Relaxed structures from a DFT study of these cases:
- an O vacancy with added 2 H near the interface of amorphous HfO2 on amorphous InGa3Zn2O8
- an O vacancy near the interface of amorphous HfO2 on amorphous InGa3Zn2O8

They can include metastable forms and reference structures, such as a clean host or a free molecule. Learned potentials proposed many of the starting structures, and made any amorphous part.

A periodic cell (Ga30H2Hf40In10O159Zn20, charge +4), relaxed in r2SCAN:
261
Lattice="11 0 0 0 11 0 0 0 25.96" pbc="T T T"
O 6.317 8.383 0.013
Ga 0.853 4.853 0.212
O 0.588 1.293 0.333
Ga 1.822 9.332 0.541
O 4.513 5.738 0.72
O 4.3 10.97 0.666
O 0.614 7.971 0.778
O 10.253 5.825 0.949
O 3.466 8.453 0.919
Zn 4.764 1.879 0.986
In 9.704 2.423 1.067
O 7.68 9.951 1.361
O 1.824 5.499 1.697
O 7.183 5.865 1.715
Zn 7.262 0.839 1.755
Zn 7.091 7.965 1.801
In 9.769 9.825 1.852
O 1.008 10.334 1.911
Ga 1.377 1.269 2.084
O 3.135 1.998 2.147
Zn 5.724 4.559 2.076
Ga 4.514 9.752 2.103
O 6.213 2.601 2.152
O 0.577 3.008 2.334
Ga 0.499 6.768 2.281
O 9.066 7.782 2.333
In 3.458 6.763 2.446
O 9.325 0.861 2.479
Ga 8.896 5.594 2.521
O 8.915 3.712 2.556
Zn 2.606 3.815 2.647
O 5.246 8.053 2.857
O 5.77 0.03 3.022
O 1.688 7.845 3.188
O 4.23 4.868 3.333
O 3.334 10.139 3.469
Zn 7.574 2.846 3.607
O 10.576 5.785 3.564
Zn 4.047 0.993 3.652
Ga 1.492 9.659 3.707
Ga 0.134 4.038 3.832
O 1.163 0.728 4.032
O 10.315 9.626 4.025
O 8.169 6.03 4.3
In 10.088 0.783 4.497
O 1.867 4.24 4.526
In 9.085 7.914 4.489
Ga 6.754 10.612 4.496
Ga 5.501 7.819 4.692
O 7.123 8.846 4.715
O 3.495 6.881 4.837
O 8.037 0.928 4.957
O 10.231 2.928 4.997
O 6.656 3.496 5.117
Ga 3.436 5.019 5.071
O 3.712 1.884 5.26
Ga 7.225 5.142 5.55
O 1.653 9.376 5.601
O 5.88 6.362 5.711
O 5.919 0.198 6.042
In 1.942 1.118 5.97
Ga 2.805 8.062 6.032
Zn 5.105 2.813 6.109
O 4.621 8.635 6.37
O 9.743 7.864 6.482
O 10.844 0.305 6.591
Zn 0.004 9.311 6.639
Ga 10.516 3.337 6.747
O 4.045 4.443 6.726
Ga 7.494 1.097 6.77
Ga 4.79 10.319 7.139
O 1.161 2.647 7.219
O 10.45 5.094 7.224
O 7.839 5.192 7.343
Zn 5.645 7.136 7.406
O 3.094 10.975 7.437
O 6.347 2.332 7.585
O 9.159 2.276 7.561
Ga 9.081 6.581 7.618
O 2.138 7.433 7.65
O 8.331 10.727 7.816
Zn 0.872 6.019 7.927
Ga 9.945 0.599 8.229
O 7.369 7.597 8.287
Ga 3.905 4.583 8.55
O 0.469 9.716 8.645
In 7.813 3.551 8.661
O 5.796 10.33 8.695
Zn 1.777 2.3 8.91
O 4.596 6.38 8.895
Ga 7.506 9.379 8.873
Ga 2.258 10.191 8.878
O 3.79 2.825 9.131
Zn 5.577 1.461 9.166
O 10.248 6.852 9.182
O 2.255 5.371 9.298
Ga 2.9 7.307 9.389
O 3.568 9.059 9.576
O 2.067 0.621 9.993
O 7.34 1.879 9.963
Ga 10.798 8.623 9.997
O 10.007 0.927 10.079
O 6.379 4.501 10.062
O 9.015 9.239 10.115
In 6.433 6.579 10.169
O 9.13 4.032 10.435
O 1.093 2.905 10.642
Ga 9.676 5.792 10.648
O 1.446 7.766 10.612
O 6.52 8.775 10.57
Ga 4.971 9.877 10.605
O 4.971 0.704 10.847
Ga 1.712 4.588 10.907
Ga 8.385 0.857 11.017
In 3.384 1.982 11.135
Zn 0.588 0.406 11.199
O 8.254 6.742 11.231
Zn 7.266 3.454 11.36
O 3.429 4.107 11.532
O 0.194 5.336 11.626
O 4.9 6.774 11.682
Ga 8.103 8.668 11.684
O 0.126 9.573 11.848
In 10.322 3.068 12.026
H 4.704 7.714 11.986
O 8.033 10.618 12.312
O 4.588 9.292 12.387
O 8.073 2.174 12.508
Ga 3.889 5.508 12.518
Ga 1.203 8.101 12.502
O 2.819 0.961 12.816
O 10.95 1.26 12.884
O 2.323 6.451 12.931
O 1.28 3.591 13.398
O 10.731 7.357 13.372
O 7.763 8.201 13.417
Zn 10.135 10.406 13.396
Zn 3.398 10.254 13.54
Zn 6.02 8.904 13.632
O 9.707 4.261 13.658
Hf 0.377 5.451 13.809
Hf 7.426 0.943 14.126
O 2.174 8.704 14.102
Hf 1.649 1.818 14.185
O 4.38 5.338 14.264
H 6.929 5.426 14.333
Zn 9.147 7.583 14.629
O 5.697 1.944 14.841
O 7.005 4.653 14.908
Hf 3.219 7.072 14.852
O 8.774 10.704 14.87
O 5.015 7.94 15.011
O 0.31 10.656 14.995
O 6.073 10.448 15.117
O 8.572 2.183 15.29
Hf 4.991 3.748 15.335
O 2.978 10.992 15.346
O 1.701 5.722 15.359
O 3.119 2.886 15.467
O 10.062 5.946 15.483
Hf 8.986 4.163 15.624
O 0.623 1.953 15.919
Hf 9.929 0.842 16.143
O 8.009 7.824 16.236
Hf 1.455 9.53 16.18
Hf 4.686 0.564 16.321
Hf 6.223 8.759 16.534
O 2.652 7.801 16.643
O 10.916 8.12 16.705
O 10.859 4.084 16.925
Hf 0.567 6.17 17.012
Hf 1.82 3.021 17.223
O 5.331 4.126 17.189
O 8.238 4.492 17.43
O 4.726 9.856 17.48
O 10.082 10.43 17.58
O 6.013 1.248 17.684
O 5.44 7.271 17.682
O 3.485 1.853 17.854
O 9.478 1.905 17.892
Hf 9.125 8.558 17.853
O 2.088 10.232 17.869
O 2.066 4.896 17.994
O 7.395 9.714 17.999
Hf 6.771 5.719 18.112
Hf 3.572 8.151 18.513
O 1.012 1.881 18.682
O 10.649 5.834 18.817
O 8.134 6.977 18.824
Hf 5.243 2.846 18.903
Hf 10.006 3.721 18.853
O 1.618 7.635 19.059
Hf 10.127 0.554 19.302
Hf 6.551 0.106 19.395
Hf 2.67 0.553 19.377
O 5.997 4.782 19.595
O 10.091 8.452 19.616
O 3.767 6.478 19.678
O 6.944 2.173 19.863
Hf 1.732 5.722 19.933
O 4.663 0.989 19.997
O 8.667 4.585 20.035
O 3.409 9.524 20.038
O 0.794 10.813 20.195
O 8.45 10.884 20.201
O 0.609 4.021 20.279
O 9.819 2.21 20.492
O 4.116 3.456 20.467
Hf 9.433 6.489 20.478
Hf 0.858 8.823 20.633
O 6.208 9.826 20.988
O 2.349 1.668 21.154
Hf 4.667 5.336 21.274
O 0.362 6.801 21.294
Hf 7.655 3.341 21.387
O 8.126 7.705 21.414
Hf 0.552 2.409 21.548
O 2.595 5.589 21.752
Hf 4.396 9.083 21.89
Hf 8.155 9.653 21.901
O 5.302 7.21 22.004
O 10.313 9.515 21.993
Hf 4.19 2.054 22.081
O 6.579 4.912 22.061
O 2.313 8.441 22.101
O 9.07 5.527 22.348
O 6.22 2.188 22.509
O 4.211 10.995 22.525
O 4.203 4.011 22.942
O 8.688 2.815 23.028
Hf 7.227 6.672 22.962
O 0.476 3.545 23.14
Hf 1.633 6.776 23.119
O 0.429 0.984 23.21
O 7.235 8.714 23.539
O 8.714 10.775 23.554
Hf 10.718 10.2 23.827
O 3.168 1.732 24.041
Hf 9.614 4.427 23.957
O 0.327 8.219 23.971
O 4.29 8.94 24.013
Hf 7.091 2.195 24.44
O 3.118 6.383 24.401
O 0.313 5.804 24.522
O 5.814 5.986 24.481
O 8.557 6.438 24.646
Hf 3.921 10.873 24.573
O 6.059 0.31 24.669
Hf 1.254 2.21 24.664
Hf 4.13 4.499 24.856
O 1.905 10.28 24.938
O 8.035 3.883 25.178
Hf 7.503 9.991 25.198
O 5.407 3.005 25.418
Hf 10.197 7.372 25.416
Hf 4.657 7.478 25.366
O 10.678 3.493 25.531
O 2.323 3.834 25.504
O 9.623 9.409 25.562
Zn 7.202 5.482 25.82
O 8.177 1.223 25.903

A periodic cell (Ga30H2Hf40In10O159Zn20, charge +2), relaxed in r2SCAN:
261
Lattice="11 0 0 0 11 0 0 0 25.96" pbc="T T T"
O 6.319 8.371 0.003
Ga 0.867 4.825 0.222
O 0.623 1.3 0.359
Ga 1.821 9.329 0.554
O 4.514 5.723 0.724
O 4.287 10.978 0.652
O 0.618 7.961 0.772
O 3.47 8.451 0.908
Zn 4.763 1.877 1.003
O 10.268 5.804 0.954
In 9.71 2.434 1.087
O 7.688 9.948 1.342
Zn 7.27 0.845 1.737
O 1.835 5.486 1.702
O 7.186 5.869 1.715
Zn 7.097 7.963 1.797
In 9.778 9.829 1.845
O 1.013 10.335 1.922
Ga 1.387 1.281 2.116
O 6.216 2.613 2.145
Zn 5.726 4.571 2.107
Ga 4.506 9.767 2.092
O 3.145 2.01 2.172
Ga 0.502 6.762 2.279
O 9.081 7.784 2.318
O 0.57 3.02 2.36
O 9.322 0.866 2.474
Ga 8.899 5.589 2.538
In 3.456 6.766 2.463
O 8.879 3.709 2.556
Zn 2.641 3.825 2.694
O 5.231 8.07 2.845
O 5.762 0.052 2.995
O 1.692 7.856 3.164
O 4.24 4.905 3.369
O 3.329 10.158 3.458
Zn 7.549 2.849 3.641
O 10.589 5.778 3.566
Zn 4.036 0.997 3.703
Ga 1.493 9.665 3.729
Ga 0.171 4.051 3.876
O 1.168 0.757 4.049
O 10.3 9.656 4.001
O 8.172 6.062 4.282
In 10.082 0.811 4.505
In 9.067 7.953 4.482
Ga 6.747 10.653 4.479
O 1.904 4.231 4.555
Ga 5.452 7.885 4.69
O 7.106 8.885 4.676
O 8.017 0.989 4.937
O 3.454 6.9 4.871
O 10.232 2.97 5.033
O 6.603 3.564 5.106
Ga 3.454 5.052 5.144
O 3.697 1.937 5.281
Ga 7.217 5.197 5.548
O 1.627 9.359 5.596
O 5.884 6.435 5.696
O 5.896 0.234 6.004
In 1.899 1.247 6.012
Ga 2.746 8.04 6.109
Zn 5.067 2.897 6.167
O 4.562 8.722 6.305
O 9.744 7.921 6.45
O 10.804 0.355 6.559
Zn 0.005 9.355 6.659
Ga 7.47 1.132 6.768
Ga 10.445 3.407 6.799
O 4.052 4.519 6.81
Ga 4.73 10.397 7.11
O 1.056 2.663 7.312
O 7.97 5.198 7.26
O 10.566 5.158 7.285
O 3.032 0.043 7.419
Zn 5.656 7.294 7.356
O 6.318 2.327 7.582
O 9.099 2.333 7.599
Ga 9.168 6.601 7.584
O 2.004 7.474 7.702
O 8.315 10.793 7.82
Ga 9.945 0.647 8.244
O 7.399 7.674 8.214
Zn 0.951 5.889 8.276
O 5.752 10.381 8.639
In 7.693 3.621 8.689
Ga 4.209 4.715 8.705
O 0.358 9.897 8.667
O 4.533 6.727 8.803
Ga 7.455 9.442 8.842
Ga 2.177 10.386 8.914
Zn 1.765 2.717 9.012
O 3.776 2.91 9.138
Zn 5.452 1.565 9.179
O 10.195 6.917 9.2
O 6.002 4.702 9.43
Ga 2.856 7.421 9.412
O 2.408 5.493 9.591
O 3.422 9.213 9.616
O 1.921 0.827 9.985
In 6.376 6.678 10.042
Ga 10.717 8.712 9.982
O 9.868 1.074 10.103
O 7.104 2.143 10.14
O 8.949 9.34 10.13
O 8.848 4.178 10.49
O 6.433 8.831 10.5
O 1.326 7.868 10.574
Ga 4.887 9.901 10.612
Ga 9.558 5.89 10.668
O 4.841 0.707 10.801
O 1.166 3.209 10.771
Ga 8.225 1.004 11.017
In 3.334 2.059 11.146
Zn 0.473 0.512 11.18
O 8.127 6.856 11.184
Ga 1.934 4.869 11.418
O 4.909 6.564 11.611
Zn 7.08 3.605 11.666
O 0.004 5.385 11.666
Ga 7.972 8.782 11.66
O 3.585 4.023 11.794
O 0.104 9.663 11.848
In 10.277 3.184 11.955
H 4.709 7.426 12.031
O 7.672 10.718 12.216
Ga 5.13 4.837 12.385
O 4.508 9.27 12.366
O 8.236 2.191 12.537
Ga 1.154 8.094 12.453
O 2.125 6.376 12.776
O 2.834 1.022 12.886
O -0.001 1.365 12.908
O 1.266 3.793 13.342
O 10.635 7.49 13.411
O 7.692 8.283 13.39
Zn 10.306 10.413 13.434
Zn 3.329 10.261 13.494
Zn 5.924 8.922 13.601
O 9.661 4.253 13.732
Hf 0.235 5.565 13.816
O 2.187 8.631 14.012
Hf 7.462 0.939 14.056
Hf 1.653 2.053 14.075
O 4.468 5.262 14.181
H 7 5.485 14.598
Hf 3.228 6.888 14.6
Zn 9.09 7.678 14.587
O 8.844 10.701 14.723
O 5.724 1.919 14.84
O 4.98 7.885 14.973
O 6.133 10.403 15.138
O 0.321 10.511 15.093
O 8.599 2.143 15.312
Hf 5.009 3.72 15.33
O 7.049 4.813 15.292
O 1.679 5.712 15.289
O 3.087 10.808 15.385
O 3.122 2.92 15.459
O 10.06 5.949 15.567
Hf 9.069 4.11 15.707
O 0.661 1.915 15.824
Hf 9.975 0.779 16.1
Hf 1.594 9.404 16.112
O 8.026 7.804 16.191
Hf 4.754 0.49 16.285
O 2.718 7.635 16.549
Hf 6.209 8.667 16.483
O 10.978 8.085 16.752
O 10.916 4.024 16.929
Hf 0.658 6.164 17.016
Hf 1.845 2.946 17.198
O 5.316 4.031 17.215
O 4.773 9.778 17.501
O 8.331 4.328 17.569
O 5.465 7.172 17.648
O 9.969 10.374 17.562
O 6.059 1.166 17.683
O 3.52 1.764 17.812
Hf 9.139 8.471 17.827
O 9.559 1.848 17.869
O 2.141 10.061 17.868
O 2.126 4.81 17.977
Hf 6.791 5.594 18.025
O 7.379 9.58 18.015
Hf 3.602 8.057 18.433
O 1.064 1.743 18.623
O 10.703 5.748 18.825
O 8.169 6.845 18.769
Hf 5.264 2.749 18.889
Hf 10.029 3.655 18.853
O 1.647 7.518 19.003
Hf 2.692 0.451 19.328
Hf 10.152 0.471 19.265
Hf 6.561 10.993 19.358
O 6.083 4.692 19.578
O 10.117 8.375 19.596
O 3.804 6.392 19.652
O 6.959 2.078 19.858
Hf 1.77 5.622 19.913
O 4.668 0.905 19.974
O 3.41 9.409 20.024
O 8.775 4.505 20.15
O 0.82 10.721 20.162
O 8.461 10.807 20.169
O 0.691 3.91 20.259
O 9.868 2.111 20.472
O 4.15 3.398 20.455
Hf 9.456 6.444 20.464
Hf 0.91 8.736 20.573
O 6.215 9.767 20.991
O 2.363 1.586 21.125
Hf 4.7 5.291 21.247
O 0.399 6.733 21.27
Hf 7.627 3.277 21.355
O 8.106 7.66 21.365
Hf 0.573 2.331 21.541
O 2.631 5.544 21.743
Hf 4.404 9.028 21.87
Hf 8.177 9.601 21.871
O 5.309 7.162 21.996
O 10.334 9.454 21.963
Hf 4.188 1.997 22.061
O 6.608 4.874 22.059
O 2.315 8.393 22.1
O 9.115 5.591 22.402
O 6.212 2.133 22.51
O 4.214 10.944 22.513
O 4.22 3.965 22.931
O 8.686 2.8 22.995
Hf 7.253 6.644 22.961
O 0.474 3.495 23.128
Hf 1.641 6.725 23.1
O 0.445 0.937 23.216
O 7.262 8.674 23.526
O 8.732 10.733 23.525
Hf 10.73 10.145 23.794
Hf 9.63 4.392 23.937
O 3.168 1.692 24.021
O 0.336 8.17 23.959
O 4.297 8.901 24.006
Hf 7.09 2.174 24.43
O 3.128 6.351 24.392
O 0.326 5.766 24.525
O 5.819 5.956 24.479
Hf 3.925 10.834 24.561
O 6.069 0.275 24.662
Hf 1.262 2.179 24.668
O 8.546 6.434 24.684
Hf 4.143 4.475 24.836
O 1.906 10.253 24.935
O 8.038 3.866 25.151
Hf 7.519 9.963 25.179
O 5.412 2.975 25.407
Hf 10.208 7.34 25.414
Hf 4.661 7.449 25.372
O 10.682 3.472 25.531
O 2.334 3.807 25.492
O 9.638 9.387 25.545
Zn 7.208 5.454 25.828
O 8.19 1.214 25.885

A periodic cell (Ga30H2Hf40In10O159Zn20, charge +4), relaxed in HSE06:
261
Lattice="11 0 0 0 11 0 0 0 25.96" pbc="T T T"
Ga 0.865 4.921 0.179
O 0.617 1.449 0.478
Ga 1.826 9.396 0.566
O 4.381 10.96 0.652
O 4.522 5.749 0.759
O 0.558 8.086 0.804
O 10.283 5.882 0.939
O 3.451 8.475 0.913
Zn 4.834 1.868 0.966
In 9.682 2.429 1.029
O 7.734 9.948 1.335
O 1.844 5.617 1.64
O 7.235 5.863 1.726
Zn 7.303 0.826 1.756
Zn 7.147 7.966 1.775
In 9.802 9.839 1.867
O 1.028 10.403 1.935
O 3.219 1.98 2.126
O 6.246 2.643 2.127
Zn 5.723 4.597 2.061
Ga 4.549 9.789 2.104
Ga 1.43 1.342 2.188
Zn 2.72 3.874 2.317
Ga 0.487 6.837 2.268
In 3.452 6.833 2.445
O 9.116 7.801 2.368
O 9.362 0.889 2.483
O 8.96 3.7 2.511
Ga 8.956 5.572 2.544
O 0.874 3.165 2.583
O 5.296 8.099 2.79
O 5.81 0.064 3.03
O 1.679 7.891 3.206
O 4.133 4.819 3.336
O 3.356 10.167 3.458
Zn 7.585 2.903 3.569
O 10.644 5.796 3.558
Zn 4.057 1.021 3.697
Ga 1.492 9.714 3.708
Ga 0.355 4.162 4.037
O 10.325 9.666 4.027
O 1.18 0.757 4.085
O 8.253 6.015 4.318
In 10.107 0.814 4.514
In 9.117 7.931 4.503
Ga 6.786 10.626 4.5
Ga 5.548 7.835 4.619
O 3.636 6.975 4.709
O 7.159 8.858 4.696
O 8.075 0.911 4.987
O 10.361 2.964 5.043
O 6.68 3.507 5.102
Ga 3.64 5.111 5.132
O 1.788 4.787 5.162
O 3.646 1.947 5.282
Ga 7.287 5.139 5.567
O 5.911 6.348 5.618
O 1.688 9.448 5.593
Ga 2.883 8.146 5.899
O 5.904 0.232 6.008
In 1.921 1.113 6.056
Zn 5.115 2.813 6.117
O 4.667 8.697 6.268
O 9.853 7.799 6.449
O 10.823 0.281 6.649
Zn 0.06 9.289 6.687
Ga 7.485 1.101 6.774
Ga 10.472 3.316 6.83
O 4.21 4.487 6.8
Zn 1.25 5.713 6.781
Ga 4.784 10.337 7.107
O 1.092 2.579 7.33
O 10.571 5.075 7.286
O 7.941 5.163 7.327
Zn 5.776 7.239 7.285
O 2.172 7.292 7.383
O 3.1 10.988 7.476
O 6.327 2.29 7.6
O 9.091 2.276 7.567
Ga 9.248 6.497 7.612
O 8.29 10.759 7.86
O 7.406 7.633 8.244
Ga 9.896 0.642 8.251
In 7.723 3.533 8.707
Ga 4.303 4.616 8.688
O 0.494 9.613 8.692
O 5.737 10.282 8.673
O 4.678 6.633 8.751
Ga 7.472 9.38 8.869
Ga 2.214 10.31 8.946
Zn 1.923 2.636 8.97
Zn 5.409 1.391 9.133
Ga 2.883 7.278 9.138
O 3.884 2.845 9.245
O 10.03 6.822 9.286
O 2.616 5.406 9.361
O 3.376 9.04 9.639
O 6.052 4.544 9.711
Ga 10.712 8.485 9.945
O 1.877 0.777 9.964
O 9.906 1.028 10.105
O 7.101 1.94 10.082
In 6.316 6.625 10.097
O 8.961 9.248 10.133
O 9.082 3.923 10.291
Ga 9.409 5.685 10.626
O 1.32 7.438 10.58
O 6.468 8.777 10.557
Ga 4.873 9.8 10.629
O 4.758 0.609 10.795
O 1.489 3.313 10.768
Ga 1.564 5.254 10.835
Ga 8.3 1.047 11.086
Zn 0.499 0.259 11.186
In 3.28 1.986 11.266
Zn 6.243 3.225 11.332
O 8.028 6.659 11.255
O 10.89 5.236 11.619
Ga 8.052 8.586 11.614
O 4.876 6.514 11.732
In 10.581 3.053 11.788
O 0.043 9.439 11.775
H 4.597 7.423 11.993
O 4.541 3.467 12.216
Ga 1.063 7.978 12.406
O 4.61 9.193 12.39
O 7.982 10.805 12.369
O 2.232 5.758 12.514
O 7.635 2.355 12.614
Ga 3.963 5.142 12.594
O 2.61 0.731 12.772
O 10.788 1.208 12.766
H 8.235 3.053 12.976
O 10.719 7.191 13.369
O 7.86 8.331 13.384
Zn 9.998 10.376 13.364
O 1.167 3.365 13.539
O 9.569 4.004 13.532
Zn 3.342 10.086 13.512
Zn 6.009 8.716 13.604
O 2.279 8.369 13.738
Hf 0.261 5.225 13.767
Hf 7.3 0.756 14.217
Hf 1.563 1.561 14.254
O 4.181 5.307 14.41
Zn 9.095 7.449 14.616
O 5.598 1.793 14.902
O 6.861 4.459 14.851
Hf 3.207 7.057 14.916
O 0.328 10.638 14.888
O 5.021 7.889 15.042
O 8.738 10.587 14.954
O 6.011 10.37 15.134
O 1.6 5.773 15.242
O 8.481 2.058 15.292
Hf 5.064 3.709 15.269
O 9.952 5.73 15.4
O 2.916 10.716 15.368
O 3.111 2.558 15.518
Hf 8.653 4.084 15.451
O 0.609 1.8 16.023
Hf 9.875 0.797 16.148
O 7.959 7.738 16.235
Hf 4.531 0.608 16.323
Hf 1.268 9.542 16.379
Hf 6.201 8.77 16.544
O 2.615 7.9 16.62
O 10.838 7.964 16.664
Hf 0.453 5.971 16.923
O 10.904 3.961 16.967
Hf 1.817 2.936 17.232
O 5.298 4.071 17.163
O 8.254 4.428 17.398
O 4.753 9.846 17.549
O 10.339 10.329 17.51
O 5.964 1.206 17.673
O 5.428 7.265 17.693
Hf 9.117 8.478 17.823
O 3.475 1.798 17.928
O 9.434 1.765 17.91
O 2.059 4.885 17.917
O 7.479 9.729 17.944
Hf 6.761 5.684 18.03
O 2.131 10.195 17.963
Hf 3.578 8.187 18.501
O 1.012 1.817 18.717
Hf 9.99 3.639 18.816
O 10.663 5.806 18.811
O 8.145 6.917 18.792
Hf 5.252 2.825 18.882
O 1.638 7.667 19.102
Hf 10.17 0.472 19.306
Hf 6.553 0.095 19.355
Hf 2.696 0.526 19.458
O 6.024 4.767 19.548
O 3.757 6.452 19.637
O 10.077 8.445 19.597
O 6.953 2.154 19.843
Hf 1.727 5.718 19.866
O 4.685 0.993 20.041
O 8.708 4.537 20.039
O 3.472 9.52 20.068
O 8.454 10.851 20.169
O 0.616 3.997 20.256
O 0.825 10.776 20.256
O 9.871 2.134 20.467
O 4.14 3.453 20.456
Hf 9.43 6.455 20.457
Hf 0.843 8.782 20.648
O 6.216 9.82 20.968
O 2.354 1.672 21.195
Hf 4.654 5.347 21.219
O 0.352 6.785 21.293
Hf 7.629 3.354 21.364
O 8.117 7.682 21.392
Hf 0.561 2.425 21.547
O 2.588 5.59 21.707
Hf 4.421 9.09 21.896
Hf 8.141 9.635 21.867
O 6.561 4.926 22.029
O 5.29 7.207 22.003
O 10.287 9.495 21.987
Hf 4.209 2.064 22.073
O 2.329 8.434 22.094
O 9.051 5.527 22.343
O 4.222 0.005 22.542
O 6.228 2.208 22.511
O 4.194 4.022 22.921
Hf 7.217 6.67 22.945
O 8.693 2.835 22.991
Hf 1.666 6.777 23.089
O 0.493 3.543 23.167
O 0.41 1.007 23.269
O 7.219 8.713 23.51
O 8.691 10.776 23.519
Hf 10.69 10.208 23.794
Hf 9.635 4.429 23.929
O 0.383 8.251 23.973
O 4.275 8.951 24.036
O 3.179 1.762 24.064
Hf 7.111 2.203 24.418
O 3.141 6.376 24.396
O 0.33 5.832 24.498
O 5.819 5.98 24.502
O 8.577 6.469 24.632
Hf 3.936 10.893 24.576
O 6.085 0.33 24.658
Hf 1.274 2.219 24.708
Hf 4.157 4.506 24.819
O 1.912 10.387 24.995
O 8.065 3.892 25.15
Hf 7.509 9.983 25.168
O 5.437 3.022 25.394
Hf 10.221 7.402 25.385
Hf 4.659 7.489 25.378
O 9.616 9.424 25.509
O 10.695 3.542 25.552
O 2.352 3.856 25.562
Zn 7.255 5.498 25.817
O 8.197 1.244 25.898
O 6.336 8.38 25.955
